Simulation summary

Ta1 W7 [P4/mmm, No. 123] (biaxial ε∥ = -1%, (100) plane) was studied in GGA-PBEsol, where its N(E) within ~0.2 eV of EF equals 0.354 states/eV per atom, its E_strain equals 5.792 meV per atom and its mean in-plane stress (negative in compression) equals -5.876 GPa. As4 Ta3 W1 [Cm, No. 8] was studied in GGA-PBEsol, where its E_f equals -0.42 eV/atom. Within rSCAN, B4 Co3 Fe4 Ni1 [Amm2, No. 38] (remark: doubtful: it includes the strain energy of another functional's geometry) is found to have an E_f of -0.22 eV/atom. Al5 Cu3 [C2/m, No. 12] (at a pressure of 4 GPa) was studied in GGA-PBEsol, where its N(E) within ~0.2 eV of EF equals 0.323 states/eV per atom. C1 In1 N1 Nb1 [P6̄m2, No. 187] was studied in PET-MAD-S 1.6 (machine-learned potential), where its atomic volume equals 11.9 Å³/atom. Within M06-HF, Cd1 Hg4 Mg2 Te7 [R3m, No. 160] is found to have a calculated Eg of 5.32 eV. Np1 Zn3 [Pm3̄m, No. 221] was studied in SevenNet-l3i5 (machine-learned potential) (remark: not the ground state), where its GH equals 25.33 GPa, its polycrystalline Young's modulus (Hill) equals 63.42 GPa, its highest phonon frequency at q = 0 for the cell used in the calculation equals 119.2 cm-1 and its isotropic Poisson ratio (VRH) equals 0.252. Al1 Ni2 V1 [Fm3̄m, No. 225] was studied in GGA-PBEsol, where its atomic volume equals 11.8 Å³/atom. Within PET-MAD-S 1.6 (machine-learned potential), magnesium hexafluorotitanate [P3̄1c, No. 163] (-3% uniaxial deformation along [0001]) is found to have an atomic volume of 12.0 Å³/atom. As1 S2 [P6₃/mmc, No. 194] was studied in vdW-DF3-opt2, where its N(E) within ~0.2 eV of EF equals 0.570 states/eV per atom and its energy relative to the P21 phase equals 348.0 meV per atom. Within HSE12, Co2 Cu3 Ni6 Ru4 [C2/m, No. 12] is found to have a N(E) within ~0.4 eV of EF of 0.346 states/eV per atom, a spin polarisation of the electronic states near the Fermi level of 2.97 % and a maximum spin magnetic moment on a single atom of 2.432 μB. Cd3Pb4S3Se4 [R3m] was studied in mBEEF (remark: doubtful: it includes the strain energy of another functional's geometry), where its E_f equals -0.51 eV/atom.